DFT results

Experiment gives P3N5 (amorphous) a static permittivity of 4.4 (film, 298 K, plasma-deposited, independent of frequency).
Q: What does LDA give for gamma-triphosphorus pentanitride (Imm2) ((001) plane strained biaxially by -3.6%, remaining dimensions unchanged)?
A: The ε$_{s}$ is 10.4.

Task: estimate the GFN1-xTB (tight binding) result for gallium nitride ([0001]–[11$\bar{2}$0] shear strain: +1.8%).
Answer: energy relative to the unstrained structure 0.555 meV/atom and shear stress 0.760 GPa

Q: What does PBE give for a two-dimensional crystal of Tl$_{2}$ClI?
A: The lattice constant a is 4.847 Å, the mean nearest-neighbor separation is 3.148 Å, the thickness excluding van der Waals radii is 3.293 Å, the minimum first-shell coordination distance d$_{min}$ of Tl is 3.004 Å and the distance from Tl to its farthest first-shell neighbor is 3.433 Å.

Q: What does r2SCAN give for tetragonal Ba$_{3}$HfTi$_{2}$O$_{9}$ (P4/mmm) (using the Ba$_{3}$HfZr$_{2}$O$_{9}$ cell parameters)?
A: The computed E$_{g}$^dir is 2.165 eV.